Calculated properties

α-quartz silica (P3221, trigonal), germanium atom occupying a silicon lattice site adjacent to a missing oxygen atom, charge +1, spin 1/2, about C1 symmetry, nucleus: Ge with 3 O at 1.75 Å, part of the defect and with the most spin; DFT-HSE06 (remark: this charge is never the stable one); quadrupole coupling eQVzz/h of ⁷³Ge: 14.8 MHz; field-gradient asymmetry η: 0.64; net spin on the atom (in its Voronoi cell): 0.645 electrons; net s spin on the atom (in its PAW sphere): 0.187 electrons; net p spin on the atom (in its PAW sphere): 0.197 electrons; net d spin on the atom (in its PAW sphere): 0.009 electrons
the gas-phase dissociative ionization e⁻ + GeHF2 → GeF2⁺ + H + 2 e⁻; B2GP-PLYP-D3(BJ)//ωB97X-D3(BJ) (remark: not checked against measurements); thermochemical threshold energy at 0 K: 12.47 eV
TiN (titanium nitride) (Fm-3m, cubic), oxygen trapped by the titanium vacancy, O coordinated by 3 Ti and 4 N; DFT-r2SCAN; Bader charge of O: -0.97 e; Bader volume of O: 9.0 Å³
gas-phase reaction ZnMe(O2CH) → ZnHMe + CO2; PBE0-D3(BJ) (remark: not checked against measurements); reaction enthalpy at 298 K: 73.6 kJ/mol; reaction entropy at 298 K and 1 bar: 122 J/(mol K)
Zn-Ti co-doped wurtzite AlN with 16.7% Zn and 16.7% Ti on the cation sites, (0001) growth plane, -2% biaxial strain, disorder represented by a single quasi-random Al32Zn8Ti8N48 supercell; r²SCAN+rVV10; effective coordination number of Al: 3.9; mean bond length of Al: 1.874 Å; effective coordination number of Zn: 3.9; mean bond length of Zn: 2.003 Å; effective coordination number of Ti: 3.9; mean bond length of Ti: 1.906 Å
breakdown of RuCl2(CO)3 already adsorbed on ruthenium (0001) into RuCl2(CO)2* and CO*; harmonic transition-state theory on optB88-vdW//rev-vdW-DF2 (remark: the same calculation in rev-vdW-DF2 missed its lab check on barriers; it probably has a faster way to split; further bonds break past the saddle); log10 of the forward rate constant in s⁻¹ (200 °C): 10.5; log10 of the forward rate constant in s⁻¹ (300 °C): 10.9; log10 of the forward rate constant in s⁻¹ (400 °C): 11.1; log10 of the backward rate constant in s⁻¹ (300 °C, per site at unit coverages): 5.7; log10 of the reaction probability per collision from the gas (300 °C): 0.0
amorphous In-Ga-Zn oxide (In:Ga:Zn = 3:1:1), O atom (bonded to 4 In; 3.68 Å from the defect) at interstitial H (charge -1; as a hydroxyl; nearest metals In at 2.7 Å, In at 2.8 Å, In at 2.9 Å, Ga at 2.9 Å and Zn at 3.1 Å); LAK on r²SCAN geometries (remark: such values missed their lab check; a learned potential made the glass; it may ionize in a larger cell; metals trap two of the electrons, and in HSE06 such forms are almost never as stable as charge +1; includes a lasting rearrangement of the glass); quadrupole coupling C_Q of ¹⁷O: 2.57 MHz
oxygen interstitial close to the amorphous Al2O3/amorphous InGaZnO4 interface, within amorphous InGaZnO4, 0.5 Å off interface 1, attached to 1 O in charge state q = +2, to 2 Ga and 1 Zn in charge state q = -2; DFT-HSE06 (remark: one site in one model; this method missed its lab check); isotropic O-17 hyperfine coupling of the atom with the most spin (charge state +2): -47.5 MHz
InGaZnO4 (IGZO) (P2/m, monoclinic), gallium self-interstitial, ordered-cation model, N↑ − N↓ equivalent to 1 μB at q = +2 and 0 μB at q = +1, q = +2 not in its lowest-energy configuration but a metastable one; DD-r²SCAN (remark: one charge is never the lowest (negative U); the same atoms are lower as another defect; such barriers missed their lab check, and real ones can be far lower); Marcus capture barrier (electron capture at charge +2): 0.00 eV; classical capture barrier from the configuration-coordinate curves (hole capture at charge +1): 1.28 eV; Marcus capture barrier (hole capture at charge +1): 1.55 eV
W(C2H5)/W(110); RPBE//rev-vdW-DF2 (remark: the same calculation in rev-vdW-DF2 missed its lab check); formation energy (against W(s), CH4(g) and H2(g)): 2.63 eV
the reaction AlH(CH3)I* → Al(CH3)I* + H* on Al-terminated θ-CuAl2(001); optB88-vdW//rev-vdW-DF2 (remark: the same calculation in rev-vdW-DF2 missed its lab check); activation barrier from the adsorbed reactant: 0.45 eV; energy of the transition state relative to the gas-phase reactant: -1.46 eV
reactant complex of the gas-phase oxidative addition Rh(EtCp) + HCl → RhH(EtCp)Cl, triplet electronic state; ωB97X-D3(BJ); Cl-H distance (bond that the reaction breaks): 1.29 Å; Cl-H Mayer bond order (bond that the reaction breaks): 0.94; Rh-Cl distance (bond that the reaction forms): 2.44 Å; Rh-Cl Mayer bond order (bond that the reaction forms): 0.37; Rh-H distance (bond that the reaction forms): 3.09 Å; Rh-H Mayer bond order (bond that the reaction forms): 0.00
monoclinic HfO2 (P21/c), Se on O's site, on the O site with 3 Hf neighbours at a mean 2.08 Å, net spin 0 μB at charge +6 and 1 μB at charge +5, in a metastable form at charge +5; DD-r²SCAN (remark: it has rearranged away from the named sites; one charge is never the lowest (negative U); an unsure charge correction; the host also self-traps holes; such barriers missed their lab check, and real ones can be far lower); classical capture barrier from the configuration-coordinate curves (hole capture at charge +5): 0.00 eV; Marcus capture barrier (hole capture at charge +5): 0.01 eV
Ba2N (R-3m), r2SCAN structure; HSE06 + Boltzmann transport with a constant mean free path (remark: not checked against measurements; without dispersion, so weakly bound layers or chains may lie too far apart); transverse orbital magnetoresistance Δρ/ρ (averaged over three axes, with field times mean free path at 100 T nm): 0.36 %; transverse orbital magnetoresistance Δρ/ρ (averaged over three axes, with field times mean free path at 1000 T nm): 21 %; longitudinal orbital magnetoresistance Δρ/ρ (averaged over three axes, with field times mean free path at 100 T nm): 0.28 %; longitudinal orbital magnetoresistance Δρ/ρ (averaged over three axes, with field times mean free path at 1000 T nm): 17 %
free-standing (0001) film of 2 cation layers cut from hexagonal (P-3m1) La2O3, clean slab, indexed to a 3.9 × 3.9 × 6.1 Å bulk cell; r²SCAN+rVV10 (remark: not checked against measurements); surface energy (mean of both faces): 0.96 J/m2; energy relative to the bulk hexagonal (P-3m1) phase: 804.9 meV per cation; magnitude of the difference between its faces' vacuum levels: 0.00 eV
a single Ag adatom on Si(100)-(2×1), with one H on each dimer atom; r²SCAN+rVV10 (remark: this method missed its lab check on barriers; it lies within the top layers, so is no ordinary adatom); hopping diffusion barrier in the easiest direction: 0.081 eV; hopping diffusion barrier in the second easiest direction: 0.698 eV